Computed values

When Cd2CuO3 (space group No. 71) (start: HSE06) is calculated with spin-polarised G₀W₀@HSE06 (with r2SCAN+U's spin-orbit coupling added), the HSE06+G0W0 band gap with spin-orbit coupling is 1.51 eV, the conduction band edge spin splitting (HSE06+G0W0 with SOC) is 0.00 eV and the HSE06+G0W0+SOC energy of the lowest empty d level relative to the conduction band minimum is 2.05 eV.